N1 Nb1, film with its surfaces parallel to the (10-10) planes, thickness ≈ 8 Å, Hf substituted for the outermost Nb
functional: GGA-PBE
mean NN distance: 2.168 Å
height difference Δz between the highest and lowest atoms: 6.598 Å
distance from a substituent to the closest unsubstituted atom of the slab: 2.155 Å

As2 Cs1 Zr2 (I4/mmm), (100) surface, 4.5 Å thick film
functional: GGA-PBEsol
mean NN distance: 2.812 Å
slab thickness d between the centres of the outermost atoms: 2.011 Å
minimum nearest-neighbour distance: 2.585 Å

Ga1 In1 Se2 (R3m), atomically thin sheet, 2 monolayers
functional: PBE+D3(BJ)
mean NN distance: 2.573 Å
height difference Δz between the highest and lowest atoms: 13.28 Å
average interlayer spacing: 8.157 Å

Hf1 Si6 Ta2 (C222), (001) surface, 19.9 Å thick film
functional: GGA-PBEsol
mean NN distance: 2.585 Å
slab thickness d between the centres of the outermost atoms: 17.86 Å
minimum nearest-neighbour distance: 2.548 Å

Ni3 Sn4 (C2/m), (001) surface, 9.9 Å thick film
functional: LDA
mean NN distance: 2.513 Å
slab thickness d between the centres of the outermost atoms: 8.048 Å
minimum nearest-neighbour distance: 2.440 Å

As1 Ga3 Sb2 (Imm2), (100) surface, 6.3 Å thick film
functional: GGA-PBEsol
mean NN distance: 2.527 Å
slab thickness d between the centres of the outermost atoms: 4.819 Å
minimum nearest-neighbour distance: 2.446 Å

zinc-blende GaAs (F-43m), (110) surface, 10.1 Å film
functional: GGA-PBEsol
mean NN distance: 2.450 Å
slab thickness d between the centres of the outermost atoms: 8.521 Å
minimum nearest-neighbour distance: 2.432 Å

Cu, (311) surface, 7.5 Å thick film
functional: GGA-PBEsol
mean NN distance: 2.454 Å
slab thickness d between the centres of the outermost atoms: 6.238 Å
minimum nearest-neighbour distance: 2.441 Å

O3 Sn1 Zn1 (C2/m), (100) surface, 6.3 Å thick film
functional: GGA-PBE
mean NN distance: 1.979 Å
slab thickness d between the centres of the outermost atoms: 4.352 Å
minimum nearest-neighbour distance: 1.949 Å

O6 Sr2 Ti1 Zr1 (I4/m), (100) surface, 8.3 Å thick film
functional: LDA
mean NN distance: 2.022 Å
slab thickness d between the centres of the outermost atoms: 7.524 Å
minimum nearest-neighbour distance: 1.749 Å

As1 W1 (I41md), (110) surface, 4.7 Å thick film
functional: LDA
mean NN distance: 2.532 Å
slab thickness d between the centres of the outermost atoms: 3.923 Å
minimum nearest-neighbour distance: 2.509 Å

NaCl-type CdS, (001) surface, 13.5 Å thick film
functional: LDA
mean NN distance: 2.632 Å
slab thickness d between the centres of the outermost atoms: 10.78 Å
minimum nearest-neighbour distance: 2.583 Å

Bi2 Sb2 Se1 Te5 (Pm), atomically thin sheet, 3 monolayers
functional: PBE+D3(BJ)
mean NN distance: 3.030 Å
height difference Δz between the highest and lowest atoms: 27.51 Å
average interlayer spacing: 10.03 Å

N1 Zr2 (P42/mnm), (100) surface, 8.1 Å thick film
functional: GGA-PBEsol
mean NN distance: 2.210 Å
slab thickness d between the centres of the outermost atoms: 6.918 Å
minimum nearest-neighbour distance: 2.123 Å

Bi1 Na3 (Fm-3m), (110) surface, 5.4 Å thick film
functional: GGA-PBEsol
mean NN distance: 3.136 Å
slab thickness d between the centres of the outermost atoms: 3.099 Å
minimum nearest-neighbour distance: 3.102 Å

Cu2 Ge2 Sr1 (I4/mmm), (100) surface, 4.2 Å thick film
functional: GGA-PBEsol
mean NN distance: 2.527 Å
slab thickness d between the centres of the outermost atoms: 2.380 Å
minimum nearest-neighbour distance: 2.407 Å

Li2 Si3 Zn1 (P3m1), (11-20) surface, 4.1 Å thick film
functional: GGA-PBE
mean NN distance: 2.436 Å
slab thickness d between the centres of the outermost atoms: 2.739 Å
minimum nearest-neighbour distance: 2.329 Å

C1 N1 Nb1 Ti1 (R3m), (11-20) surface, 7.7 Å thick film
functional: GGA-PBE
mean NN distance: 2.075 Å
slab thickness d between the centres of the outermost atoms: 6.227 Å
minimum nearest-neighbour distance: 1.985 Å

CrFeBr6 (R3), sheet, 2 layers
functional: rev-vdW-DF2
remark: not the ground state
mean NN distance: 2.507 Å
height difference Δz between the highest and lowest atoms: 9.018 Å
average interlayer spacing: 6.108 Å

ZnS, (10-10) film, about 13 Å thick, with O for the outermost S
functional: GGA-PBE
mean NN distance: 2.196 Å
height difference Δz between the highest and lowest atoms: 9.974 Å
distance from a substituent to the closest unsubstituted atom of the slab: 1.884 Å

B2 N1 P1 (P3m1), (11-20) surface, 5.8 Å thick film
functional: GGA-PBEsol
mean NN distance: 1.568 Å
slab thickness d between the centres of the outermost atoms: 5.393 Å
minimum nearest-neighbour distance: 1.444 Å

B20 CoGe (P213), (001) surface, 6.9 Å thick film
functional: r²SCAN
mean NN distance: 2.349 Å
slab thickness d between the centres of the outermost atoms: 5.654 Å
minimum nearest-neighbour distance: 2.323 Å

IrCo (C2/m), (001) surface, 8.6 Å film
functional: GGA-PBEsol
mean NN distance: 2.482 Å
slab thickness d between the centres of the outermost atoms: 7.256 Å
minimum nearest-neighbour distance: 2.444 Å

Hf1 O4 Zr1, film with its surfaces parallel to the (001) planes, approximately 7 Å in thickness, {100}-oriented in the parent tetragonal frame, selenium in place of the outermost oxygen
functional: GGA-PBEsol
mean NN distance: 2.176 Å
height difference Δz between the highest and lowest atoms: 7.790 Å
distance from a substituent to the closest unsubstituted atom of the slab: 2.658 Å

Bi2 S1 Sb2 Se4 Te1 (Pm), atomically thin sheet, 2 monolayers
functional: PBE+D3(BJ)
mean NN distance: 2.830 Å
height difference Δz between the highest and lowest atoms: 16.79 Å
average interlayer spacing: 9.618 Å

Mg2Zn3S5 (R3m), (11-20) surface, 5.8 Å film
functional: GGA-PBEsol
mean NN distance: 2.302 Å
slab thickness d between the centres of the outermost atoms: 4.237 Å
minimum nearest-neighbour distance: 2.231 Å

Ga1 In1 N1 Sb1 (P3m1), (11-20) surface, 7.7 Å thick film
functional: GGA-PBEsol
mean NN distance: 2.132 Å
slab thickness d between the centres of the outermost atoms: 7.337 Å
minimum nearest-neighbour distance: 1.848 Å

AlBN2 (P3m1), (11-20) surface, 8.6 Å film
functional: r²SCAN
mean NN distance: 1.590 Å
slab thickness d between the centres of the outermost atoms: 7.423 Å
minimum nearest-neighbour distance: 1.437 Å

alpha-SnO (P4/nmm), atomically thin sheet, 2 monolayers
functional: rev-vdW-DF2
mean NN distance: 2.244 Å
height difference Δz between the highest and lowest atoms: 7.259 Å
average interlayer spacing: 4.907 Å

Ni1 P1 S2 Se1 (C2), atomically thin sheet, 2 monolayers
functional: PBE+D3(BJ)
mean NN distance: 2.155 Å
height difference Δz between the highest and lowest atoms: 9.556 Å
average interlayer spacing: 6.275 Å

theta-Al2O3 (C2/m), (001) surface, 11.0 Å film
functional: GGA-PBE
mean NN distance: 1.785 Å
slab thickness d between the centres of the outermost atoms: 9.985 Å
minimum nearest-neighbour distance: 1.725 Å

Al4 Os1 Ru1 (C2/m), (110) surface, 8.8 Å thick film
functional: GGA-PBEsol
mean NN distance: 2.540 Å
slab thickness d between the centres of the outermost atoms: 7.807 Å
minimum nearest-neighbour distance: 2.505 Å